Q: What does DFT (r2SCAN) give for neutral antisite rhodium on the gold sublattice in Ga2AuRhSr (space group P4/nmm) (30-atom cell, from the pure elements)?
A: The formation enthalpy is -0.09 eV.

Q: What does r²SCAN+D3(BJ)-ATM give for a neutral Pd-on-In antisite (8-fold site) in MgPd4In3 (space group I4/mmm) (32-atom cell, from the pure elements)?
A: The formation enthalpy is 0.84 eV.

Task: estimate the hybrid DFT (HSE06) result for a neutral W vacancy (site 3 of 3) in V2W3CN4 (space group P3m1) (40-atom cell, from the pure elements) (remark: doubtful: it includes the strain energy of another functional's geometry).
Answer: formation enthalpy -1.98 eV

Q: What does DFT (PBEsol) give for a neutral Ga-on-Rh antisite in TaRhCuGa (space group F-43m) (32-atom cell, from the pure elements) (remark: doubtful)?
A: The formation enthalpy is 2.65 eV.

Task: estimate the vdW-DF2 result for a neutral O interstitial in Na2YAgI6 (space group R3) (30-atom cell, from the pure elements) (remark: doubtful: it includes the strain energy of another functional's geometry).
Answer: formation enthalpy -0.91 eV

Task: estimate the WC result for a neutral missing selenium atom in Au2BaSiSe4 (space group I222) (32-atom cell, from the pure elements) (remark: doubtful: it includes the strain energy of another functional's geometry).
Answer: formation enthalpy 1.48 eV

Task: estimate the DFT (PBEsol) result for neutral antisite silicon on the molybdenum sublattice in MoSiC2 (space group P-4m2) (32-atom cell, from the pure elements).
Answer: formation enthalpy -1.65 eV

Task: estimate the DFT (PBEsol) result for neutral antisite tellurium on the palladium sublattice in PdLi2TeO6 (space group R3) (40-atom cell, from the pure elements).
Answer: formation enthalpy -0.42 eV

Task: estimate the r²SCAN+rVV10 result for a neutral Al interstitial in Zn3Al2O6 (space group R3m) (44-atom cell, from the pure elements) (remark: doubtful: it includes the strain energy of another functional's geometry).
Answer: formation enthalpy 4.12 eV

Task: estimate the DFT (r2SCAN) result for a neutral Zr-on-Y antisite in YZrB4 (space group P6/mmm) (24-atom cell, from the pure elements).
Answer: formation enthalpy -1.07 eV

Q: What does DFT (PBEsol) give for a neutral missing nickel atom (site 2 of 3) in Ni3PtFe4 (space group Pmma) (32-atom cell, from the pure elements)?
A: The formation enthalpy is 2.26 eV.

Q: What does DFT (LDA) give for a neutral Pd-on-Hf antisite (15-fold site) in Hf2TiPd4As4 (space group P1) (33-atom cell, from the pure elements) (remark: doubtful: it includes the strain energy of another functional's geometry)?
A: The formation enthalpy is 2.68 eV.

Task: estimate the PET-OMat-S (machine-learned potential) result for a neutral missing gallium atom (site 3 of 3) in Ga3AuNi4 (space group P4/mmm) (32-atom cell, from the pure elements).
Answer: formation enthalpy 1.33 eV

Q: What does SOGGA give for neutral oxygen in an interstitial position in AuSrP (space group I-4m2) (30-atom cell, from the pure elements) (remark: doubtful: it includes the strain energy of another functional's geometry)?
A: The formation enthalpy is -2.82 eV.

Task: estimate the SevenNet-l3i5 (machine-learned potential) result for a neutral missing germanium atom in ZrGe2Si3N8 (space group Imm2) (28-atom cell, from the pure elements).
Answer: formation enthalpy 6.53 eV

Q: What does DFT (PBEsol) give for a neutral missing aluminum atom (site 2 of 3) in Al5GaP6 (space group R3) (48-atom cell, from the pure elements)?
A: The formation enthalpy is 5.10 eV.